Computed values

DFT-HSE06 run on PtIn2 in Fm-3m, +2.4% biaxial strain in the (111) plane, other dimensions held finished: DOS within ~0.2 eV of E_F = 0.346 states/eV per atom, mean Fermi velocity ⟨v_F⟩ = 12.69 10⁵ m/s, energy relative to the unstrained structure = 17.65 meV per atom, mean in-plane stress σ_∥ (positive = tensile) = 5.123 GPa
HISS run on rock-salt InAs in Fm-3m, no. 225, +1% biaxial strain in the (001) plane finished: DOS within ~0.2 eV of E_F = 0.466 states/eV per atom, mean Fermi velocity ⟨v_F⟩ = 8.871 10⁵ m/s, energy relative to the unstrained structure = 2.054 meV per atom, mean in-plane stress σ_∥ (positive = tensile) = 1.574 GPa
DFT-HSE06 run on ZnVGe in P4/nmm, no. 129 finished: DOS within ~0.2 eV of E_F = 0.364 states/eV per atom
GAM run on TiPd2In in Fm-3m finished: DOS within ~0.2 eV of E_F = 0.888 states/eV per atom, mean Fermi velocity ⟨v_F⟩ = 2.608 10⁵ m/s
DFT (LDA) run on CaAg4P2 in R-3m finished: DOS within ~0.2 eV of E_F = 0.116 states/eV per atom
DFT-r2SCAN run on TiWCoCu in Pmmm, no. 47, +2% uniaxial strain along [001], other dimensions held finished: DOS within ~0.2 eV of E_F = 0.869 states/eV per atom, mean Fermi velocity ⟨v_F⟩ = 3.858 10⁵ m/s
optB88-vdW run on ScPt₂Ga in P6₃/mmc, no. 194 finished: DOS within ~0.2 eV of E_F = 0.574 states/eV per atom
TASK run on In₃BN₂P₂ in P-4m2, no. 115 finished: DOS within ~0.2 eV of E_F = 0.063 states/eV per atom
DFT-PBEsol run on Ba₂PdCuP₂ in P-6m2, no. 187 finished: DOS within ~0.2 eV of E_F = 0.297 states/eV per atom, G_Hill = 36.53 GPa, VRH-averaged elastic modulus E = 93.56 GPa, second-order elastic constant C11 = 131.3 GPa, second-order elastic constant C12 = 60.24 GPa, second-order elastic constant C13 = 38.36 GPa
rVV10 run on VSe₂ in R-3m, no. 166 finished: DOS within ~0.2 eV of E_F = 0.518 states/eV per atom, mean Fermi velocity ⟨v_F⟩ = 3.002 10⁵ m/s, spin polarization near the Fermi level = 2.16 %, highest spin magnetic moment among all atomic sites = 0.807 μB
DFT-PBEsol run on VPSe in Immm, no. 71, on the lattice of NbPSe finished: DOS within ~0.2 eV of E_F = 0.920 states/eV per atom, spin polarization near the Fermi level = 12.55 %, highest spin magnetic moment among all atomic sites = 0.139 μB
DFT-PBEsol run on Ti₃Mo₂ in R-3m, no. 166, +1% biaxial strain in the (0001) plane finished: DOS within ~0.2 eV of E_F = 1.270 states/eV per atom, energy relative to the unstrained structure = 2.776 meV per atom, mean in-plane stress σ_∥ (positive = tensile) = 2.880 GPa
OFR2 run on Ti4MgC2P in P-6m2 finished: DOS within ~0.2 eV of E_F = 0.685 states/eV per atom
LDA (VWN) run on Ta₂SiGe in P2/m, no. 10 finished: DOS within ~0.2 eV of E_F = 0.424 states/eV per atom, mean Fermi velocity ⟨v_F⟩ = 7.501 10⁵ m/s
DFT-PBEsol run on TiRh2 in Cmmm finished: DOS within ~0.2 eV of E_F = 0.693 states/eV per atom
MS2 run on ZrPtZnIn in F-43m, no. 216 finished: DOS within ~0.2 eV of E_F = 0.401 states/eV per atom, mean Fermi velocity ⟨v_F⟩ = 5.715 10⁵ m/s